Simulation summary

compound  symmetry  system  method  remark  result
Mn3PO7  No. 160  -  DFT-r2SCAN  without LO-TO splitting  ω_max(Γ) 1038 cm^-1
La2Al3Sn  No. 25  -  DFT-PBEsol  without LO-TO splitting  ω_max(Γ) 401 cm^-1
MgHgSeTe  No. 156  -  PET-OMat-S (machine-learned potential)  -  atomic volume 31.9 Å³ per atom
YAl2Si2  No. 164  uniaxial strain ε = +2.4% along [1-100]  DFT-PBE  -  average DOS within approximately ±0.2 eV of the Fermi level 0.309 states/eV per atom; E(ε) − E(0) 3.267 meV per atom; uniaxial tensile stress (negative in compression) 2.198 GPa